DFT results

Within HSE06 hybrid DFT, the CrIr5(010) surface (Cmmm) (slab thickness = 11.4 Å) (remark: doubtful: it includes the strain energy of another functional's geometry) is found to have a surface energy σ of 3.18 J/m^2.
Within rVV10, a sheet of InGaSTe (P-3m1) (3 layers) is found to have an energy of cleavage of 0.35 J/m^2.
Within r2SCAN meta-GGA, W replacing Mo in HfZrMoN3 (P6_3mc) (1/8 substitution) is found to have an a of 3.045 Å, a c of 16.68 Å, an average distance from the dopant site to its 6 nearest neighbors of 2.161 Å and a relative change in mean atomic volume of -0.006 %.
Within WC, the FeCo5Al6(010) surface (Cmmm) (slab thickness = 6.0 Å) is found to have a magnetization M of 0.26 Bohr magnetons per atom.
Within r2SCAN meta-GGA, Mn replacing vanadium in TiVCl6 (C2/m) (1/4 substitution) is found to have a net μ_spin per cell of 2 μ_B and a maximum site-projected spin moment of 4.467 μ_B.
Nb5VCoRh (Pmm2) was studied in GGA-PBEsol, where its volume equals 15.7 Å³ per atom.
hexagonal diplutonium trioxide was studied in GGA-PBEsol, where its magnetization M equals 2.00 Bohr magnetons per atom.
Within r2SCAN+rVV10, Ir substituting for Hg in HgO (P3221) (16.7% Ir) (remark: doubtful) is found to have an average distance from the dopant site to its 2 nearest neighbors of 2.083 Å.
A sheet of NiI3 (R-3) (2 layers) was studied in HSE06+D3(BJ), where its theoretical band gap equals 0.00 eV.
Sc replacing Cd in chalcopyrite cadmium tin diphosphide (1/8 substitution) was studied in SOGGA (remark: doubtful), where its net μ_spin per cell equals 0.377 μ_B and its maximum site-projected spin moment equals 0.115 μ_B.
MoNiAs (P-62m) was studied in PET-OMat-S (machine-learned potential) (remark: without LO-TO splitting), where its highest Γ-point phonon frequency equals 284 cm^-1.
Neutral Cu at an interstitial site in Hf2Ti2S5Se3 (Pm) (24-site supercell, all Δμ = 0 relative to the elemental phases) was studied in SevenNet-0+D3(BJ) (machine-learned potential), where its defect formation energy equals -0.08 eV.
Within r2SCAN meta-GGA, Fe replacing Ru in Sc4RuPd3 (P4/mmm) (1/4 substitution) is found to have a DOS within ~0.4 eV of E_F of 0.501 states/eV per atom.
Hf2V3Rh (R-3m) was studied in MVS (remark: doubtful: the average over energy may be far from the value at the Fermi level itself, and can even change the other way), where its DOS within ~0.4 eV of E_F equals 0.735 states/eV per atom.
A neutral Hf vacancy (8-fold site) in a sheet of Hf3Se2 (20-atom cell, Hf-rich) was studied in GGA-PBEsol, where its defect formation energy equals 2.05 eV.
Within MACE-MPA-0 (machine-learned potential), La5As4Sb (C2/m) is found to have a bulk elastic modulus of 59 GPa.
Within MS-B86bl, a neutral As self-interstitial in Sr2Cu4GeAs3 (P-4m2) (30-site supercell, all Δμ = 0 relative to the elemental phases) (remark: doubtful: it includes the strain energy of another functional's geometry) is found to have a defect formation energy of 3.01 eV.
Within HSE06 hybrid DFT, a neutral Zr vacancy in ZrRhAs (P31m) (27-atom cell, from the pure elements) (remark: doubtful: it includes the strain energy of another functional's geometry) is found to have a defect formation energy of 3.12 eV.
Within HSE06 hybrid DFT, Y4ScP5 (I4/m) is found to have a DOS within ~0.4 eV of E_F of 0.055 states/eV per atom.
V6MoMn (P4/mmm) was studied in r2SCAN meta-GGA, where its volume equals 13.1 Å³ per atom.
Ge substituting for Sb in Y3SbO7 (Cmcm) (1 in 4) was studied in GGA-PBEsol, where its substitution energy E_sub equals 1.10 eV.
Na replacing Fe in iron trigallide (FeGa3) (P4_2/mnm) (1/8 substitution) was studied in r2SCAN meta-GGA (remark: doubtful), where its a equals 6.353 Å, its c equals 6.359 Å, its average distance from the dopant site to its 9 nearest neighbors equals 2.654 Å and its relative change in mean atomic volume equals 3.286 %.
Within HISS, the TbRu2P2(100) surface (I4/mmm) (slab thickness = 4.0 Å) (remark: doubtful: it includes the strain energy of another functional's geometry) is found to have a surface energy σ of 2.18 J/m^2.
A freestanding sheet of 1T-vanadium dibromide (N = 2 layers) was studied in HISS (remark: not the ground state), where its electron affinity χ equals 2.15 eV.